First-principles data

| crystal | case | functional | remark | result |
|---|---|---|---|---|
| antipolar o-HfO₂ (001) film (Pbca, freestanding, 6 cation layers thick) | indices w.r.t. 10.0×5.2×5.0 Å cell, O swapped for 2 F on both sides, 2× per side per 52 Å² | r2SCAN+rVV10 | not checked against measurements | mean cation–anion bond length in cation layer 1 (numbered from the surface, average of the two faces) 2.061 Å; mean cation–anion bond length in cation layer 2 (numbered from the surface, average of the two faces) 2.136 Å; mean cation–anion bond length in cation layer 3 (numbered from the surface, average of the two faces) 2.132 Å |
| free-standing ZrO₂ slab (parent phase: monoclinic P21/c, orientation: (-111), cation layers: 5) | each face losing 2 O per 44 Å² and gaining 2 F for every O lost | r2SCAN+rVV10 | not checked against measurements | average bond length in cation layer 1 from the surface with the higher vacuum level 2.094 Å; average bond length in cation layer 2 from the surface with the higher vacuum level 2.139 Å; average bond length in cation layer 3 from the surface with the higher vacuum level 2.142 Å; average bond length in cation layer 4 from the surface with the higher vacuum level 2.145 Å; average bond length in cation layer 5 from the surface with the higher vacuum level 2.127 Å |